Q: What does HSEsol give for WS3 (P6/mmm)?
A: The calculated E$_{gap}$ is 0.00 eV.

Q: What does r²SCAN+D3(BJ)-ATM give for Li2BrI (Cm)?
A: The CBM effective mass is 0.39 m_e.

Q: What does GGA-PBEsol give for Pb replacing Ge in AlCoGe (P4/nmm, no. 129) (1/8 substitution)?
A: The substitutional energy is 1.61 eV.

Q: What does GGA-PBEsol give for the (110) surface of AlMn$_2$Si (P4/mmm, no. 123) (film thickness 8.1 Å)?
A: The work function Φ is 4.77 eV.